Simulation summary

Task: estimate the MS1 result for Ba3Fe2O9Zr in P-3m1, No. 164 (remark: doubtful: the moment doesn't fit the electron count, so bands are partly filled on this k-mesh).
Answer: largest local magnetic moment (spin contribution) 2.106 Bohr magnetons

Task: estimate the HSE06 result for Pb5S6Sn in C2/m, No. 12.
Answer: calculated bandgap energy 0.61 eV

Task: estimate the HSE06 result for a neutral Ca vacancy in Na3Ca2TaO6 in Fddd (24-atom cell).
Answer: calculated widest band gap in the vicinity of the Fermi level 3.446 eV, calculated HOMO-LUMO energy gap ΔEHL 1.582 eV, net magnetic moment of the simulation cell (spin only) 2 Bohr magnetons and largest local magnetic moment (spin contribution) 0.569 Bohr magnetons

Q: What does PBEsol give for a slab cut parallel to the (101) plane of Fe8N (about 8 Å thick, with Mn for the outermost Fe)?
A: The net magnetic moment μ is 2.12 μB per atom.

Task: estimate the PBEsol result for CoSi2TaZr in I-4m2, No. 119 (remark: without LO-TO splitting).
Answer: top zone-centre optical mode 518 cm⁻¹

When bulk GaAs0.5Sb0.5 (alloy, F-43m) is measured, the band gap is 0.81 eV.
Q: What does HISS give for the (100) surface of Ga2AsSb in Pmn21 (8.3 Å film)?
A: The calculated smallest valence-to-conduction band gap at the same k-point is 1.708 eV.

Q: What does HSE06 give for PdTa8 (100) in I4/mmm, No. 139 (9.6 Å film)?
A: The E_vac − EF is 3.73 eV.

Q: What does HSE06 give for As4La2MgPd3 in C222, No. 21?
A: The N(E) within ~0.4 eV of EF is 0.231 states/eV per atom.